Computed values

crystal	case	theory	⁶⁹Ga quadrupole coupling constant [MHz]	Voronoi spin population of the atom [electrons]
alpha-GaN	gallium-site copper (CuGa), charge -1, spin 1/2, about Cs symmetry, nucleus: Ga with 4 N at 1.92 to 1.97 Å, 3.14 Å from the atom with the most spin, mean of 2 alike	r2SCAN on HSE06 geometries	-8.88	0.001